{"formula": "gaseous Mn(CO)2⁺", "case": "quintet, cation of: dicarbonylmanganese", "xc": "ωB97X-D3(BJ)", "zero-point energy [eV]": 0.407, "lowest harmonic wavenumber [cm-1]": 54, "highest harmonic wavenumber [cm-1]": 2309}
{"formula": "gaseous CaO⁻", "case": "doublet, anion of: calcium monoxide", "xc": "ωB97X-D3(BJ)", "zero-point energy [eV]": 0.044, "harmonic wavenumber [cm-1]": 703}
{"formula": "gaseous hfac⁺", "case": "singlet, rearranged, cation of: the neutral radical of the hexafluoroacetylacetonato ligand", "xc": "ωB97X-D3(BJ)", "remark": "the ion is at best metastable", "zero-point energy [eV]": 1.782}
{"formula": "gaseous TaEtCl2⁻", "case": "doublet, anion of: dichloro(ethyl)tantalum", "xc": "ωB97X-D3(BJ)", "remark": "a ground state's spin is unsure", "zero-point energy [eV]": 1.773}
{"formula": "gaseous SnEt2⁻", "case": "doublet, anion of: diethyltin", "xc": "ωB97X-D3(BJ)", "zero-point energy [eV]": 3.476}
{"formula": "gaseous SnFI", "case": "name: fluoroiodotin", "xc": "ωB97X-D3(BJ)", "zero-point energy [eV]": 0.059}
{"formula": "gaseous TaCl3(OEt)⁺", "case": "singlet, cation of: trichloro(ethoxo)tantalum", "xc": "ωB97X-D3(BJ)", "zero-point energy [eV]": 2.049}
{"formula": "gaseous Zr(OH)⁻", "case": "triplet, anion of: hydroxozirconium", "xc": "ωB97X-D3(BJ)", "zero-point energy [eV]": 0.298}
{"formula": "gaseous NbCl3", "case": "name: niobium trichloride", "xc": "ωB97X-D3(BJ)", "zero-point energy [eV]": 0.089}
{"formula": "gaseous SiEt2", "case": "name: diethylsilicon", "xc": "ωB97X-D3(BJ)", "zero-point energy [eV]": 3.531}
{"formula": "gaseous BHCl2", "case": "name: dichloroborane", "xc": "ωB97X-D3(BJ)", "zero-point energy [eV]": 0.409}
{"formula": "gaseous ZnEt(SH)⁺", "case": "doublet, cation of: ethyl(sulfanyl)zinc", "xc": "ωB97X-D3(BJ)", "zero-point energy [eV]": 1.938}